Computed values

With harmonic transition-state theory on RPBE//rev-vdW-DF2, we obtain for the reaction MoHO2Cl* + H* → MoO2Cl* + H2* on Mo(110) a log₁₀(k1/s⁻¹), forward step, per site with θ = 1 for each adsorbed reactant, T = 200 °C of -2.0, a log₁₀(k1/s⁻¹), forward step, per site with θ = 1 for each adsorbed reactant, T = 300 °C of 0.8, a log₁₀(k1/s⁻¹), forward step, per site with θ = 1 for each adsorbed reactant, T = 400 °C of 2.7 and a base-10 logarithm of the per-site reverse rate constant in s⁻¹ at 300 °C and unit coverages of 8.4.

Calculations on the reaction CH3CHC(O)CHCCHCHC* → CH3CHC(O)CHC* + CHCHC* on Ru(0001) with harmonic transition-state theory on rev-vdW-DF2 (remark: this method missed its lab check on barriers) yield a log10 of the forward rate constant in s⁻¹ at 200 °C of 2.2, a log10 of the forward rate constant in s⁻¹ at 300 °C of 4.1, a log10 of the forward rate constant in s⁻¹ at 400 °C of 5.5 and a base-10 logarithm of the per-site reverse rate constant in s⁻¹ at 300 °C and unit coverages of 5.6.

Calculations on the reaction Rh(Me-amd)* + H* → Rh* + HMe-amd* on Al/Rh-terminated RhAl(110) (HMe-amd: N,N'-dimethylacetamidine, Me-amd: N,N'-dimethylacetamidinate) with harmonic transition-state theory on RPBE//rev-vdW-DF2 (remark: the saddle is only one stage's, and another may be higher; a lower path, on which other bonds change too, may exist; DFT didn't follow the whole path) yield a log₁₀(k1/s⁻¹), forward step, per site with θ = 1 for each adsorbed reactant, T = 200 °C of 0.6, a log₁₀(k1/s⁻¹), forward step, per site with θ = 1 for each adsorbed reactant, T = 300 °C of 2.9, a log₁₀(k1/s⁻¹), forward step, per site with θ = 1 for each adsorbed reactant, T = 400 °C of 4.5 and a base-10 logarithm of the per-site reverse rate constant in s⁻¹ at 300 °C and unit coverages of 9.7.

With harmonic transition-state theory on optB88-vdW//rev-vdW-DF2, we obtain for the step in which adsorbed NH3 and adsorbed O react to give adsorbed NH2 and adsorbed OH on N/Ti-terminated TiN(100) (remark: the same calculation in rev-vdW-DF2 missed its lab check on barriers; a lower minimum lies just before the saddle; no saddle was found on the path) a log₁₀(k1/s⁻¹), forward step, per site with θ = 1 for each adsorbed reactant, T = 200 °C of 11.9, a log₁₀(k1/s⁻¹), forward step, per site with θ = 1 for each adsorbed reactant, T = 300 °C of 12.2 and a log₁₀(k1/s⁻¹), forward step, per site with θ = 1 for each adsorbed reactant, T = 400 °C of 12.3.

With harmonic transition-state theory on rev-vdW-DF2, we obtain for the conversion of surface-bound Me-amd and N2H4 into surface-bound HMe-amd and NH2NH on rhodium (111) (HMe-amd: N,N'-dimethylacetamidine, Me-amd: N,N'-dimethylacetamidinate) (remark: this method missed its lab check on barriers) a log₁₀(k1/s⁻¹), forward step, per site with θ = 1 for each adsorbed reactant, T = 200 °C of 7.0, a log₁₀(k1/s⁻¹), forward step, per site with θ = 1 for each adsorbed reactant, T = 300 °C of 7.6, a log₁₀(k1/s⁻¹), forward step, per site with θ = 1 for each adsorbed reactant, T = 400 °C of 8.0 and a base-10 logarithm of the per-site reverse rate constant in s⁻¹ at 300 °C and unit coverages of 6.9.

Calculations on the reaction SiH3OC(CH3)(CHC(CH3)(O))* → SiH2OC(CH3)(CHC(CH3)(O))* + H* on Sc/Si-terminated ScSi(010) (axes c < a < b) with harmonic transition-state theory on rev-vdW-DF2 (remark: this method missed its lab check on barriers; the program warned about an electronic state; a lower, chelated state may have been missed; it probably has a faster way to split) yield a log10 of the forward rate constant in s⁻¹ at 200 °C of 9.3, a log10 of the forward rate constant in s⁻¹ at 300 °C of 10.0 and a log10 of the forward rate constant in s⁻¹ at 400 °C of 10.5.

With harmonic transition-state theory on rev-vdW-DF2, we obtain for the reaction CHNH2* → CNH2* + H* on Ir(111) (remark: this method missed its lab check on barriers) a log10 of the forward rate constant in s⁻¹ at 200 °C of 5.7, a log10 of the forward rate constant in s⁻¹ at 300 °C of 7.2, a log10 of the forward rate constant in s⁻¹ at 400 °C of 8.3 and a base-10 logarithm of the per-site reverse rate constant in s⁻¹ at 300 °C and unit coverages of 2.2.

Calculations on *CH2 → *CH + *H on C54-TiSi2(111) (Si-terminated) with harmonic transition-state theory on optB88-vdW//rev-vdW-DF2 (remark: the same calculation in rev-vdW-DF2 missed its lab check on barriers) yield a log10 of the forward rate constant in s⁻¹ at 200 °C of 7.0, a log10 of the forward rate constant in s⁻¹ at 300 °C of 8.1, a log10 of the forward rate constant in s⁻¹ at 400 °C of 8.9 and a base-10 logarithm of the per-site reverse rate constant in s⁻¹ at 300 °C and unit coverages of 7.0.